According to r2SCAN ΔSCF, Mg on Zn's site next to Sn on Ga's site in InGaZnO4 (space group P2/m) (Ga and Zn ordered in rows, charge +1, atom: O with 1 Ga at 1.91 Å, 1 Mg at 1.99 Å, 1 Sn at 1.99 Å and 1 Zn at 2.41 Å, 2.0 Å from the defect) (remark: such values missed their lab check) has a core-level O 1s binding-energy shift (relative to the same site in the perfect crystal) of 0.70 eV, a core-level O 1s binding-energy shift (relative to the mean over O's sites in the perfect crystal) of 0.96 eV, an initial-state part of the O 1s shift (relative to the same site in the perfect crystal) of 0.60 eV and a final-state (screening) part of the O 1s shift (relative to the same site in the perfect crystal) of 0.10 eV.

According to r2SCAN ΔSCF, an oxygen vacancy next to hydrogen at an interstitial site in alpha-quartz silica (charge +1, atom: O with 3 Si at 1.77 to 1.82 Å, 1.8 Å from the defect) (remark: such values missed their lab check) has a core-level O 1s binding-energy shift (relative to the perfect crystal) of 3.00 eV, an initial-state part of the O 1s shift (relative to the perfect crystal) of 3.40 eV and a final-state (screening) part of the O 1s shift (relative to the perfect crystal) of -0.40 eV.